HSE06 run on Al adatom defect on a suspended 1T-HfS2 monolayer (remark: such sites, shapes and spins missed their lab check) finished: height of aluminum above the surface atomic plane of the 2D layer (charge state +1) = 1.74 Å, Bader net charge on aluminum in charge state +1 = 0.96 e